Calculated properties

FeCo2 (space group C2/m, #12) by r2SCAN with spin–orbit coupling -> orbital moment μL of Fe for b-axis magnetisation 0.052 Bohr magnetons, m_orb(Fe) for M ∥ [1 0 0.07] 0.051 Bohr magnetons
CrV3Se8 (space group R-3m, #166) by r2SCAN with spin–orbit coupling -> orbital moment of Cr for c-axis magnetisation -0.015 Bohr magnetons, orbital magnetic moment of chromium with spins along the a axis 0.007 Bohr magnetons
ZrMnGe2 (space group P4/nmm, #129) by r2SCAN with spin–orbit coupling -> orbital moment of Mn for c-axis magnetisation 0.014 Bohr magnetons, orbital magnetic moment of manganese with spins along the a axis 0.015 Bohr magnetons
KFe(SeO4)2 (space group C2/m, #12) by r2SCAN with spin–orbit coupling -> m_orb(Fe) for M ∥ [0.97 −0.23 1] 0.015 Bohr magnetons, m_orb(Fe) for M ∥ [−0.83 0.92 1] 0.014 Bohr magnetons
FeCo7 (space group P4/mmm, #123) by r2SCAN with spin–orbit coupling -> orbital moment of Fe for c-axis magnetisation 0.056 Bohr magnetons, orbital magnetic moment of iron with spins along the a axis 0.057 Bohr magnetons
CrPt2Cu (space group Pmmm, #47) by r2SCAN with spin–orbit coupling -> orbital moment μL of Cr for b-axis magnetisation 0.029 Bohr magnetons
Sr3ZnRu2O9 (space group P-3m1) by r2SCAN with spin–orbit coupling -> orbital moment of Ru for c-axis magnetisation -0.017 Bohr magnetons, orbital magnetic moment of ruthenium with spins along the a axis -0.017 Bohr magnetons
Mo2MnGaN (space group P4/mmm, #123) by r2SCAN with spin–orbit coupling -> orbital moment of Mn for c-axis magnetisation 0.031 Bohr magnetons, orbital magnetic moment of molybdenum with spins along the a axis -0.003 Bohr magnetons
V2Si2O7 (space group P-1, #2) by r2SCAN with spin–orbit coupling -> m_orb(V) for M ∥ [0.69 1 0.08] -0.039 Bohr magnetons, m_orb(V) for M ∥ [1 −0.71 −0.71] -0.036 Bohr magnetons
V2Ni3Pd2 (space group C2/m) by r2SCAN with spin–orbit coupling -> m_orb(V) for M ∥ [0.19 1 −0.72] 0.003 Bohr magnetons, m_orb(V) for M ∥ [1 −0.62 0.36] 0.000 Bohr magnetons
Fe5NiPt2 (space group Pbam, #55) by r2SCAN with spin–orbit coupling -> orbital magnetic moment of nickel with spins along the a axis 0.035 Bohr magnetons, orbital magnetic moment of platinum with spins along the a axis 0.092 Bohr magnetons, orbital moment μL of Ni for b-axis magnetisation 0.035 Bohr magnetons, orbital moment μL of Pt for b-axis magnetisation 0.094 Bohr magnetons
MnNi12Ga3 (space group P4/mmm, #123) by r2SCAN with spin–orbit coupling -> orbital moment of Mn for c-axis magnetisation 0.013 Bohr magnetons, orbital magnetic moment of manganese with spins along the a axis 0.014 Bohr magnetons
Mg2VCl6 (space group C2/m, #12) by r2SCAN with spin–orbit coupling -> m_orb(V) for M ∥ [−0.41 0.01 1] -0.022 Bohr magnetons, m_orb(V) for M ∥ [0.49 −0.01 1] -0.022 Bohr magnetons
Cr3CoIr4 (space group I4/mmm) by r2SCAN with spin–orbit coupling -> orbital moment of Ir for c-axis magnetisation 0.040 Bohr magnetons, orbital magnetic moment of iridium with spins along the a axis 0.034 Bohr magnetons
TiTaMnCo (space group P4mm, #99) by r2SCAN with spin–orbit coupling -> orbital moment of Ti for c-axis magnetisation 0.005 Bohr magnetons, orbital magnetic moment of titanium with spins along the a axis -0.014 Bohr magnetons
FeNi4 (space group Immm, #71) by r2SCAN with spin–orbit coupling -> orbital moment of Fe for c-axis magnetisation 0.057 Bohr magnetons, orbital moment μL of Fe for b-axis magnetisation 0.052 Bohr magnetons
NbCoRu2 (space group Amm2, #38) by r2SCAN with spin–orbit coupling -> orbital moment of Co for c-axis magnetisation 0.076 Bohr magnetons
Zr6MnTe2 (space group P-62m, #189) by r2SCAN with spin–orbit coupling -> orbital moment of Mn for c-axis magnetisation 0.003 Bohr magnetons, orbital magnetic moment of manganese with spins along the a axis 0.002 Bohr magnetons
Cr2CoRh (space group Pmmm) by r2SCAN with spin–orbit coupling -> m_orb(Cr) for M ∥ [1 0 −0.20] -0.002 Bohr magnetons, orbital moment μL of Cr for b-axis magnetisation -0.005 Bohr magnetons
Cu4MnS4 (space group I-42m, #121) by r2SCAN with spin–orbit coupling -> orbital moment of Mn for c-axis magnetisation -0.010 Bohr magnetons, orbital magnetic moment of manganese with spins along the a axis -0.010 Bohr magnetons
Zr6MnFe5 (space group Immm) by r2SCAN with spin–orbit coupling -> orbital moment of Mn for c-axis magnetisation -0.004 Bohr magnetons, orbital magnetic moment of manganese with spins along the a axis -0.005 Bohr magnetons
FeIr2 (space group P-3m1) by r2SCAN with spin–orbit coupling -> orbital moment of Ir for c-axis magnetisation 0.008 Bohr magnetons, orbital magnetic moment of iron with spins along the a axis 0.097 Bohr magnetons, orbital magnetic moment of iridium with spins along the a axis 0.006 Bohr magnetons
MnPd4Al5 (space group P4/mmm, #123) by r2SCAN with spin–orbit coupling -> orbital moment of Mn for c-axis magnetisation 0.021 Bohr magnetons, orbital magnetic moment of manganese with spins along the a axis 0.010 Bohr magnetons
CrCo2Pd6 (space group Fmmm, #69) by r2SCAN with spin–orbit coupling -> orbital moment μL of Cr for b-axis magnetisation 0.012 Bohr magnetons, orbital moment of Cr for c-axis magnetisation 0.022 Bohr magnetons
Ta3VMn2 (space group P4/mmm, #123) by r2SCAN with spin–orbit coupling -> orbital moment of V for c-axis magnetisation -0.066 Bohr magnetons, μ_orb of V (spins ∥ [110]) -0.057 Bohr magnetons, μ_orb of Mn (spins ∥ [110]) -0.004 Bohr magnetons
YFe2Al2C (space group P4/mmm) by r2SCAN with spin–orbit coupling -> μ_orb of Fe (spins ∥ [110]) 0.044 Bohr magnetons
Ag3Mn(IO3)6 (space group P-1) by r2SCAN with spin–orbit coupling -> m_orb(Mn) for M ∥ [−0.30 1 0.02] -0.023 Bohr magnetons, m_orb(Mn) for M ∥ [−0.50 −0.41 1] -0.006 Bohr magnetons
LaMnSi (space group P4/nmm) by r2SCAN with spin–orbit coupling -> orbital moment of Mn for c-axis magnetisation -0.001 Bohr magnetons, orbital magnetic moment of manganese with spins along the a axis 0.002 Bohr magnetons
K2Cu2MnTe4 (space group C2/m, #12) by r2SCAN with spin–orbit coupling -> m_orb(Cu) for M ∥ [0.84 0 1] 0.002 Bohr magnetons, m_orb(Mn) for M ∥ [0.84 0 1] 0.053 Bohr magnetons, orbital moment μL of Mn for b-axis magnetisation 0.038 Bohr magnetons
TiFeNi14 (space group P4/mmm, #123) by r2SCAN with spin–orbit coupling -> orbital moment of Ti for c-axis magnetisation -0.010 Bohr magnetons, orbital moment of Fe for c-axis magnetisation 0.053 Bohr magnetons, orbital magnetic moment of titanium with spins along the a axis -0.010 Bohr magnetons, orbital magnetic moment of iron with spins along the a axis 0.052 Bohr magnetons
Pd4Pt3Ag (space group C2/m, #12) by r2SCAN with spin–orbit coupling -> m_orb(Ag) for M ∥ [1 0 0.19] -0.002 Bohr magnetons
HfTi4Mn5 (space group P4/mmm) by r2SCAN with spin–orbit coupling -> orbital moment of Hf for c-axis magnetisation -0.106 Bohr magnetons, orbital magnetic moment of hafnium with spins along the a axis -0.057 Bohr magnetons